Calculated properties

With PBEsol+DMFT, we obtain for InIrFeTi (space group F-43m, No. 216) a largest lasting moment of a d shell in the paramagnet of 0.331 μB and a largest instantaneous moment of a d shell of 1.773 μB.
Calculations on Mn on the Ru site (MnRu) in skutterudite Ru4PrAs12 (1 in 8) with HSE06 yield a density of states within about 0.4 eV of the Fermi level of 0.280 states/eV per atom, a spin polarisation near the Fermi level of 56.32 %, a net spin moment of the cell of 7.384 μB and a largest spin moment on one atom of 3.170 μB.
Calculations on the HfSc2Mg(10-10) surface (space group R-3m, No. 166) (4.6 Å film) with r²SCAN+SOC (remark: doubtful: it includes the strain energy of another functional's geometry) yield a surface energy of 1.43 J/m².
Calculations on Pd on the Ni site (PdNi) (next to 8 Al, 4 Ir, 1 Ni and 1 Pt) in Al4Ni2PtIr (space group Cm, No. 8) (1 in 8) with vdW-DF-C09 (remark: doubtful: it includes the strain energy of another functional's geometry) yield a substitution energy of -0.34 eV.
Calculations on a neutral Au monovacancy (VAu) (12-fold site) in Sn2AgAu7Sb2 (space group C2/m, No. 12) (24-atom cell) with PBEsol yield a density of states within about 0.4 eV of the Fermi level of 0.419 states/eV per atom.
With r2SCAN, we obtain for a neutral Ge monovacancy (VGe) (site 2 of 2) in Si2CGe (space group Pmc2_1, No. 26) (32-atom cell) a density of states within about 0.4 eV of the Fermi level of 0.106 states/eV per atom.
With HSE06, we obtain for Ga on the Hg site (GaHg) (site 2 of 3) in ZnHg3CdTe5 (space group C2, No. 5) (1 in 9) a computed widest gap near the Fermi level of 0.450 eV and a computed gap between filled and empty levels of 0.000 eV.
With HSE06, we obtain for the CoLiNa2H6(110) surface (space group Fm-3m, No. 225) (9.9 Å film) a computed smallest direct gap of 4.238 eV.
With r²SCAN+rVV10, we obtain for Ga on the Cu site (GaCu) in Al2CuNiPt2Ti2 (space group P-4m2, No. 115) (1 in 4) (remark: doubtful: it includes the strain energy of another functional's geometry) a substitution energy of 0.31 eV.
With r2SCAN, we obtain for Si on the Ga site (SiGa) (site 2 of 2) in SnGa3Ag12 (space group P4/mmm, No. 123) (1 in 6) a substitution energy of 0.88 eV.
Calculations on Zn3AsBr2I (space group Pm) with HSE06 yield a computed widest gap near the Fermi level of 2.279 eV and a computed gap between filled and empty levels of 2.279 eV.
Calculations on the Al5As3Sb2(010) surface (space group Cm, No. 8) (8.3 Å film) with PBEsol yield a surface energy of 0.68 J/m².
With WC, we obtain for the InCu2Au3(010) surface (space group Cmmm, No. 65) (6.5 Å film) a work function of 4.54 eV.
Calculations on the Al2CuPtTi2(11-20) surface (space group P-6m2, No. 187) (4.3 Å film) with PBEsol yield a density of states within about 0.2 eV of the Fermi level of 1.383 states/eV per atom.
With HSE06, we obtain for the PdPt2Co(11-20) surface (space group R-3m, No. 166) (4.1 Å film) a computed band gap of 0.00 eV.
Calculations on the BiIrSe(010) surface (space group P2_1/c, No. 14) (9.5 Å film) with BEEF-vdW yield a work function of 4.72 eV.
With r²SCAN+rVV10, we obtain for In on the Ni site (InNi) in OsTl2NiO6 (space group Fm-3m, No. 225) (1 in 4) (remark: not the ground state; doubtful) a substitution energy of -1.67 eV.
With optB86b-vdW, we obtain for S on the Se site (SSe) (3-fold site) in a sheet of Bi2Sb2Se3Te3 (1 in 6) (remark: doubtful: it includes the strain energy of another functional's geometry) a substitution energy of -0.07 eV.
With HSEsol, we obtain for a (11-20)-oriented film of SnIn2SrO6 (about 11 Å thick (on the ordered crystal's own axes), with S for the outermost O) a computed band gap of 2.66 eV.
Calculations on the (001) surface of BeP2 (space group P21/c) (3.4 Å film) with HSEsol yield an ionization potential of 5.88 eV.
With r2SCAN, we obtain for Ge on the Si site (Ge_Si) (next to 4 Si, 7 Ti and 1 V) in VTi7Si8 (space group Pmmm, No. 47) (1 in 16) a lattice constant a of 4.198 Å, a lattice constant b of 7.180 Å, a lattice constant c of 7.579 Å, a mean distance from the doped site to its 12 nearest neighbours of 2.768 Å and a change in volume per atom of 0.742 %.
With PBEsol, we obtain for the (10-10) surface of La2Rh3Zn (space group P63/mmc) (9.6 Å film) a work function of 2.96 eV.
With HSE06, we obtain for the (110) surface of CdHgS2 (space group I-42d) (4.1 Å film) a computed smallest direct gap of 2.498 eV.
With r2SCAN, we obtain for the cubic TiH2(111) surface (7.6 Å film) a work function of 4.10 eV.
With PBEsol, we obtain for Zn on the Ag site (ZnAg) in Ag2MgSiTe4 (space group I-42m, No. 121) (1 in 8) a computed widest gap near the Fermi level of 0.474 eV and a computed gap between filled and empty levels of 0.000 eV.
With HSE06, we obtain for the (101) surface of ScZr5Ru4 (space group P4/mmm) (12.7 Å film) a density of states within about 0.2 eV of the Fermi level of 0.562 states/eV per atom.
Experimentally, ZnTe (zincblende, F-43m) has a hole mass of 0.65 m_e (300 K). Calculations on ZnTe (space group R-3m, No. 166) with r²SCAN+D3(BJ) yield a hole mass (harmonic mean over directions) of 0.359 m_e.
Calculations on the V2GeO6(100) surface (space group C2/m, No. 12) (6.9 Å film) with MACE-MPA-0 (machine-learned potential) yield a surface energy of 0.55 J/m².
Calculations on H3GaNF3 (space group C2, No. 5) with DD-r²SCANH yield a computed widest gap near the Fermi level of 10.81 eV and a computed gap between filled and empty levels of 10.81 eV.
With r²SCAN+rVV10, we obtain for a neutral Cs vacancy in CsH6AsC2Se2 (space group C2/c) (48-atom cell, from the pure elements) a formation energy of 4.47 eV.
Calculations on Ga substituting for Zn in LaAuZnAs2 (space group P3m1) (1 in 9) with r2SCAN yield a substitution energy of 0.68 eV.
With HSE06, we obtain for the NiMoB2(001) surface (space group Pnma, No. 62) (13.4 Å film) a work function of 4.64 eV.